DFT results

Crystal & Space group & Case & Functional & Remark & Work function [eV] \\
\hline
W3Ge2Si4 & C2/m & (010) face, thickness t = 6.9 Å & r2SCAN meta-GGA & - & 4.34 \\
Ti2CN & P4/mmm & (110) face, thickness t = 10.7 Å & PW91 & - & 3.41 \\
Mo2WSi6 & C222 & (001) face, thickness t = 13.2 Å & GGA-PBE & - & 4.31 \\
CsCl-type WTa & - & (110) face, thickness t = 6.9 Å & r2SCAN meta-GGA & - & 4.85 \\
HfZrSe3Te & P21/m & sheet, 1 layer & PBE+D3(BJ) & - & 4.98 \\
CuNiRu2 & R-3m & (11-20) face, thickness t = 6.5 Å & GGA-PBEsol & - & 4.70 \\
SnSe & - & slab cut parallel to the (110) plane, approximately 11 Å thick, with Te on the outermost Se sites & r2SCAN meta-GGA & doubtful: the k-mesh, or the interpolation on it, may be too coarse & 4.32 \\
ordered Hf0.5Zr0.5 & - & slab cut parallel to the (11-20) plane, approximately 8 Å thick, with Ga on the outermost Hf sites & r2SCAN meta-GGA & - & 3.55 \\
Ni2CoFe2 & I4/mmm & (110) face, thickness t = 7.0 Å & GGA-PBEsol & - & 4.77 \\
NbTiO4 & Cmmm & (010) face, thickness t = 6.8 Å & GGA-PBEsol & - & 4.13 \\
AlNi & - & slab cut parallel to the (110) plane, approximately 8 Å thick, with Si on the outermost Al sites & GGA-PBEsol & - & 5.07 \\
Zn3CaO4 & Amm2 & (010) face, thickness t = 3.9 Å & PBEsol+D3(BJ) & - & 5.57 \\